{"compound": "InAl4P5", "space_group": "I-4", "method": "evGW0@r2SCAN", "computed bandgap energy [eV]": 2.60}
{"compound": "RaInO6I", "space_group": "P312", "method": "PBEsol", "remark": "without LO-TO splitting", "ω_max(Γ) [cm^-1]": 669}
{"compound": "Mg4RhAu", "space_group": "P4/mmm", "system": "on the lattice of Mg4RhCu", "method": "r2SCAN", "mean NN distance [Å]": 2.711, "average distance from the Au site to its 8 nearest neighbors [Å]": 2.763}
{"compound": "Ga2Se2Te", "space_group": "I41md", "system": "-4.5% biaxial strain in the (110) plane, other dimensions held", "method": "r2SCAN", "E(ε) − E(0) [meV per atom]": 24.19, "mean in-plane normal stress in the tension-positive convention [GPa]": -3.296}
{"compound": "Ra2TlTaO6", "space_group": "Fm-3m", "method": "PBEsol", "remark": "without LO-TO splitting", "ω_max(Γ) [cm^-1]": 769}
{"compound": "Y2PdAg", "space_group": "P4/mmm", "system": "-2% biaxial strain in the (110) plane", "method": "PET-OMat-S (machine-learned potential)", "lowest zone-center optical phonon frequency (negative if imaginary) [cm^-1]": 72.91}
{"compound": "SnGeSi6", "space_group": "Pmm2", "system": "at 1 GPa", "method": "r2SCAN", "average volume per atom [A^3/atom]": 21.8}
{"compound": "FrAt", "space_group": "Pm-3m", "method": "r2SCAN+D3(BJ)-ATM", "average volume per atom [A^3/atom]": 53.6}
{"compound": "GaAl7P8", "space_group": "P3m1", "method": "PBEsol", "direction-averaged n(0)": 2.941}
{"compound": "Ba2Au", "space_group": "Fm-3m", "method": "PBEsol", "E_form [eV/atom]": -0.45}
{"compound": "BaBi2O4", "space_group": "C2/m", "system": "-1.2% biaxial strain in the (100) plane", "method": "r2SCAN+D3(BJ)-ATM", "average volume per atom [A^3/atom]": 19.0}
{"compound": "TiPdCu", "space_group": "I4mm", "method": "r2SCAN", "calculated density [g/cc]": 8.489, "mean NN distance [Å]": 2.653, "a-axis length [Å]": 3.238, "unit cell dimension c [Å]": 8.127, "average distance from the Ti site to its 10 nearest neighbors [Å]": 2.667}
{"compound": "CuIn2", "space_group": "Fm-3m", "method": "PBEsol", "EPC constant λ": 0.310, "electronic mean free path ℓ at room temperature [nm]": 19.87}
{"compound": "AlInO2", "space_group": "I4mm", "system": "-2% uniaxial strain along [110]", "method": "r2SCAN+D4", "lowest zone-center optical phonon frequency (negative if imaginary) [cm^-1]": 206.0, "mean high-frequency relative permittivity": 4.499, "direction-averaged n(0)": 2.121}
{"compound": "Rh3Pd3Zn3InGa2", "space_group": "Cmm2", "system": "at 8 GPa", "method": "PBEsol", "density of electronic states g(E) within roughly 0.4 eV on either side of the Fermi level [states/eV per atom]": 0.328}
{"compound": "SrAl2C2", "space_group": "P-3m1", "system": "+1% biaxial strain in the (0001) plane", "method": "r2SCAN", "a-axis length [Å]": 3.554, "unit cell dimension c [Å]": 6.564, "calculated density [g/cc]": 3.830, "mean NN distance [Å]": 2.255, "shortest C nearest-neighbour distance [Å]": 2.106, "first-shell C bond distance (max.) [Å]": 2.128}
{"compound": "CsRb3N6I2", "space_group": "P4", "method": "r2SCAN", "ε(0)": 6.1}
{"compound": "GaAl4P4Sb", "space_group": "R3m", "method": "PBEsol", "lowest zone-center optical phonon frequency (negative if imaginary) [cm^-1]": 43.93}
{"compound": "WNbSi", "space_group": "Pmmn", "method": "PET-MAD-S 1.6 (machine-learned potential)", "remark": "doubtful: it relaxed to a cell whose proportions differ from the given one's by over 8%", "G_Hill [GPa]": 107.0, "VRH Young's modulus [GPa]": 276.0, "Poisson's ratio from the Hill-averaged bulk and shear moduli": 0.290, "v_L (polycrystal) [km s⁻¹]": 5.790, "polycrystalline shear wave velocity [km s⁻¹]": 3.148, "elastic Debye temperature θ_D [K]": 418.1}
{"compound": "ScIn3S6", "space_group": "R3", "method": "r2SCAN+D3(BJ)", "remark": "doubtful: it includes the strain energy of another functional's geometry", "E_form [eV/atom]": -1.19}
{"compound": "Sb2Al2PAs3", "space_group": "R3m", "method": "SevenNet-0 (machine-learned potential)", "remark": "without LO-TO splitting", "ω_max(Γ) [cm^-1]": 305}
{"compound": "ZnCd3SeS2Te", "space_group": "Cm", "method": "HSE06", "calculated density [g/cc]": 5.146, "mean NN distance [Å]": 2.531, "a-axis length [Å]": 15.82, "b-axis lattice constant [Å]": 4.227, "unit cell dimension c [Å]": 7.329, "lattice parameter β (conventional cell) [deg]": 117.5}
{"compound": "TiTa2Al4", "space_group": "I4/mmm", "method": "PBEsol", "remark": "doubtful", "ρ(300 K) [micro-ohm cm]": 50.9}
{"compound": "Cd2Mg2SeS3", "space_group": "C2", "method": "HISS", "lowest zone-center optical phonon frequency (negative if imaginary) [cm^-1]": 68.62}
{"compound": "Ba6SnS8", "space_group": "Fm-3m", "method": "r2SCAN", "E_form [eV/atom]": -2.03}
{"compound": "Y2Sc2Si2N", "space_group": "I4/mmm", "method": "BEEF-vdW", "average volume per atom [A^3/atom]": 19.7}
{"compound": "L12 Fe3Pt", "system": "+3% biaxial strain in the (111) plane, other dimensions held", "method": "MEAM (force field)", "lowest zone-center optical phonon frequency (negative if imaginary) [cm^-1]": 125.6}
{"compound": "LaSc3GaN5", "space_group": "R3m", "method": "r2SCAN", "lowest zone-center optical phonon frequency (negative if imaginary) [cm^-1]": 41.88, "κ_L perpendicular to c at room temperature [W m-1 K-1]": 2.333}
{"compound": "Ga3SbN3As", "space_group": "P3m1", "method": "PBEsol", "density of electronic states g(E) within roughly 0.2 eV on either side of the Fermi level [states/eV per atom]": 0.118}
{"compound": "VNb", "space_group": "P4/nmm", "method": "PBEsol", "density of electronic states g(E) within roughly 0.2 eV on either side of the Fermi level [states/eV per atom]": 1.496, "average band velocity magnitude at E_F [10⁵ m/s]": 3.937, "intraband plasma frequency ω_p (isotropic average) [eV]": 7.267, "in-plane Drude plasma frequency [eV]": 7.382, "ħω_p,c [eV]": 7.030, "directionally averaged resistivity–mean free path product [10⁻¹⁶ Ω m²]": 4.512}
{"compound": "Y3LiAl2", "space_group": "P4/mmm", "method": "HSE06", "remark": "without LO-TO splitting", "ω_max(Γ) [cm^-1]": 302}
{"compound": "In3AlAs4", "space_group": "R3m", "system": "+1.6% uniaxial strain along [11-20]", "method": "HSE06", "computed min. direct gap [eV]": 0.719, "E(ε) − E(0) [meV per atom]": 1.842, "axial stress under uniaxial loading (tensile positive) [GPa]": 1.358}